revTPSS run on MgLa2O4 (#139) (remark: doubtful) finished: direction-averaged hole mass m_h (harmonic mean) = 1.726 mₑ
PBE run on ZnSnO3 (C2/m) (remark: without LO-TO splitting) finished: top zone-centre optical mode = 658 cm⁻¹